Task: estimate the r2SCAN+rVV10 result for a rearranged configuration of a-SiO$_{2}$ with free surface OH after HCl adsorption at 2.8 molecules/nm² (1.45 nm² cell) (remark: a rebuilt layer, which a real surface needn't reach; one patch of a glass that a learned potential made).
Answer: mean Bader charge after the modification (surface Si bonded to 1 Cl of the added atoms) 3.29 e and mean length of the intact back bonds to O after the modification (surface Si bonded to 1 Cl of the added atoms) 1.617 Å